formula  space group  theory  magnetization M [μB per atom]
Sc₂Mg₃Hg₃  R3m, rhombohedral  r²SCAN  0.0
ScSbO₄  Cmmm, orthorhombic  HSE06  0.0
Cu2ZnSiTe3S  P1  HSE06  0.0
Ti₅TaN₆  C2/m, monoclinic  r2SCAN+rVV10  0.0
Hf₅BN₄  Cmcm, orthorhombic  r²SCAN  0.0
Bi2SeS2  R-3m  r2SCAN+D4  0.0
SrZrTeO6  P312  r2SCAN+rVV10  0.0
BaAl₂O₄  P2₁/c, monoclinic  r²SCAN  0.0